With r²SCAN, we obtain for alpha-CaGe2 a stiffness coefficient c11 of 114 GPa, a stiffness coefficient c12 of 37.2 GPa, a stiffness coefficient c13 of 30.2 GPa, a stiffness coefficient c33 of 94.0 GPa and a stiffness coefficient c44 of 42.1 GPa.